Formula  Case  Theory  Reacting C···H separation at the transition state [Å]  Reacting H···Ru separation at the transition state [Å]  Reacting C···Ru separation at the transition state [Å]
clean (0001) surface of ruthenium  reaction HfCp(NMe2)3 → C11H22HfN3* + H* (by C-H scission; HfCp(NMe2)3 = (cyclopentadienyl)tris(dimethylamido)hafnium) at a full inhibitor layer of thiophene (bound by thiophene → C4H4S*; 2.5 per nm²), 1.57 nm² cell  r²SCAN+rVV10  1.79  1.71  2.63